First-principles data

(Mg, Si)-codoped w-GaN with Mg on 16.7% and Si on 16.7% of cation sites, unstressed, disorder represented by a single Ga32Mg8Si8N48 quasirandom cell; HSE06 (remark: not checked against measurements); kt^2 2.3 %
(Sr, Si)-codoped w-AlN with Sr on 12.5% and Si on 12.5% of cation sites, unstressed, disorder represented by a single Al36Sr6Si6N48 quasirandom cell; HSE06 (remark: the same calculation in r2SCAN+rVV10 missed its lab check); kt^2 3.8 %
wz-AlN with Sc on 33.3% of all cation sites, added plane by plane to adjacent (0001) layers, Al32Sc16N48 cell at its equilibrium lattice parameters; PBEsol (remark: the same calculation in r2SCAN+rVV10 missed its lab check); kt^2 10.4 %
(Ca, Ti)-codoped w-AlN with Ca on 4.17% and Ti on 4.17% of cation sites, unstressed, disorder represented by a single Al44Ca2Ti2N48 quasirandom cell; PBEsol (remark: the same calculation in r2SCAN+rVV10 missed its lab check); kt^2 9.0 %
wurtzite Ga0.75Sc0.25N doped with 16.7% B on the cation sites, unstressed, disorder represented by a single Ga28Sc12B8N48 quasirandom cell; LDA (remark: not checked against measurements); kt^2 6.4 %
(Ca, Si)-codoped w-GaN with Ca on 25% and Si on 25% of cation sites, unstressed, disorder represented by a single Ga24Ca12Si12N48 quasirandom cell; HSE06 (remark: not checked against measurements); kt^2 5.3 %
(Zn, Zr)-codoped w-AlN with Zn on 12.5% and Zr on 12.5% of cation sites, unstressed, disorder represented by a single Al36Zn6Zr6N48 quasirandom cell; PBEsol (remark: the same calculation in r2SCAN+rVV10 missed its lab check); kt^2 13.6 %
wurtzite Al0.67Sc0.33N carrying Ti on the cation sublattice at 4.17% site occupancy and C on the anion sublattice at 4.17% site occupancy, unstressed, disorder represented by a single Al30Sc16Ti2C2N46 quasirandom cell; HSE06 (remark: the same calculation in r2SCAN+rVV10 missed its lab check); kt^2 23.1 %
(Sr, Zr)-codoped w-GaN with Sr on 4.17% and Zr on 4.17% of cation sites, unstressed, disorder represented by a single Ga44Sr2Zr2N48 quasirandom cell; r²SCAN (remark: not checked against measurements); kt^2 2.3 %
wurtzite-phase AlN, (0001)-oriented film, +1% biaxial strain; PBEsol (remark: the same calculation in r2SCAN+rVV10 missed its lab check); kt^2 10.0 %
wurtzite Zn0.67Mg0.33O doped with Ga (12.5% of cation sites), charge-compensated by cation vacancies (6.25% of cation sites), unstressed, disorder represented by a single Zn23Mg16Ga6O48 quasirandom cell; HSE06 (remark: not checked against measurements); kt^2 15.7 %
wurtzite GaN doped with 33.3% La on the cation sites, (0001) film, in-plane biaxial strain -2%, a single quasi-random Ga32La16N48 configuration; r²SCAN (remark: not checked against measurements; functionals disagree widely); kt^2 0.1 %